First-principles data

We ran PBEsol + Landauer transport on the CsCl-type RuAl Σ3 (112)[1-10] symmetric tilt boundary with Ni replacing Al (1.15 solute atoms per nm²) (remark: the same calculation in r2SCAN missed its lab check on pure metals' clean boundaries; a lower, rearranged form isn't counted; may not be converged) and found that its solute-induced increase in specific grain boundary resistance is 0.112 fΩ m², its RA product is 0.734 fΩ m², its mean electron reflection probability is 50.0 % and its ballistic Landauer conductance per unit area is 0.6817 ×10¹⁵ S/m².